Computed values

[DFT (r2SCAN)] CsF2 (I4/mmm, tetragonal), [110]–[001] shear strain: +5.4%: mean distance to the nearest neighbour = 2.233 Å, shortest distance from Cs to its first shell of neighbours = 2.634 Å, longest distance from Cs to its first shell of neighbours = 2.634 Å
[DFT (r2SCAN)] Ta2Si (I4/mcm), +2.4% biaxial strain in the (110) plane: lattice constant a = 6.196 Å, lattice constant c = 5.165 Å, density = 13.07 g/cm³, mean distance to the nearest neighbour = 2.629 Å, shortest distance from Ta to its first shell of neighbours = 2.625 Å, longest distance from Ta to its first shell of neighbours = 3.339 Å; vs measured: unstrained Ta2Si (Al2Cu type, tetragonal, I4/mcm): a = 6.157, c = 5.039 Å; unstrained Ta2Si (I4/mcm): density = 13.54 g/cm³ (X-ray)
[hybrid DFT (HSE06)] ordered Sc0.75In0.25N (Cmmm, orthorhombic): volume = 11.7 Å³/atom
[PET-OMAD-S+D3(BJ) (machine-learned potential)] CsKTeBr4I2 (I-4m2, tetragonal) (remark: doubtful: the cell and its end members may not have kept one structure): energy of mixing from Cs2TeBr4I2 and K2TeBr4I2 in the I4/mmm structure = 2.341 meV/atom
[hybrid DFT (HSE06)] YTaB4 (P6/mmm, hexagonal): calculated band gap = 0.00 eV
[rVV10] GeBi2Te4 (R-3m), -1.5% uniaxial strain along [1-100]: energy relative to the unstrained cell = 1.228 meV/atom, uniaxial stress, positive in tension = -0.767 GPa
[DFT (PBEsol)] Sc3AuGa3Si2 (P-62m): lowest optical phonon at the zone centre (negative if imaginary) = 69.50 cm⁻¹, resistivity from phonons at 300 K (in the basal plane) = 57.56 μΩ cm, resistivity from phonons at 300 K (along c) = 125.6 μΩ cm, electron-phonon coupling constant λ = 0.828, electrons' mean free path at 300 K = 2.622 nm
[PET-OMAD-S (machine-learned potential)] Zr2VC3 (P-3m1, trigonal): energy of formation = -0.74 eV/atom
[hybrid DFT (HSE06)] MoRu3Ge2 (P4/mmm, tetragonal) (remark: without LO-TO splitting): top optical phonon = 276 cm-1
[SevenNet-0+D3(BJ) (machine-learned potential)] CaReF6 (R-3m, rhombohedral), with the lattice vectors of SrReF6 (remark: doubtful: it relaxed to a cell whose proportions differ from the given one's by over 8%): lowest optical phonon at the zone centre (negative if imaginary) = -110.5 cm⁻¹
[DFT (r2SCAN)] Hf2Pt2GaSb (I-42d, tetragonal): mean electron mass = 0.80 m_e
[DFT (LDA)] HfSn3S3Se5 (P3m1), +1% uniaxial strain along [11-20]: energy relative to the unstrained cell = 0.749 meV/atom, uniaxial stress, positive in tension = 1.058 GPa